DFT results

BaBi2O6 (space group P-31m), substitutional P on the O site (P_O), 1 out of 18 by hybrid DFT (HSE06) → calculated width of the largest electronic gap close to E_F 0.990 eV, calculated E_LUMO − E_HOMO 0.000 eV [experimental value: undoped BaBi2O6 (P-31m): optical gap = 1.93 eV (diffuse reflectance)]
Mg2InVO6 (space group R3) by DFT (r2SCAN) → calculated width of the largest electronic gap close to E_F 2.163 eV, calculated E_LUMO − E_HOMO 2.163 eV
dreyerite (BiVO4), substitutional H on the O site (H_O), 1 out of 24 by DFT (PBEsol) (remark: doubtful) → calculated width of the largest electronic gap close to E_F 2.216 eV
davemaoite (CaSiO3) (space group Pm-3m) by r2SCAN+D3(BJ) → calculated width of the largest electronic gap close to E_F 5.045 eV, calculated E_LUMO − E_HOMO 5.045 eV
LaNiO6At (space group P312), neutral Ar interstitial (Ar_i), 27-atom supercell by DFT (PBEsol) (remark: doubtful: the cell isn't fully relaxed) → calculated width of the largest electronic gap close to E_F 0.297 eV, calculated E_LUMO − E_HOMO 0.297 eV
Ba2MnO3 (space group C2/c) by HISS (remark: not the ground state) → calculated width of the largest electronic gap close to E_F 3.429 eV, calculated E_LUMO − E_HOMO 3.429 eV, largest local magnetic moment (spin contribution) 4.178 μ_B
Ga2Si2O7 (space group C2/m), substitutional In on the Ga site (In_Ga), 1 out of 8 by DD-r2SCANH → calculated width of the largest electronic gap close to E_F 7.289 eV, calculated E_LUMO − E_HOMO 7.289 eV
Ga4Al3As6Sb (space group Cm), neutral As-on-Al antisite (site 1 of 3), 56-atom cell by PBE0-1/3 (remark: doubtful) → calculated width of the largest electronic gap close to E_F 1.287 eV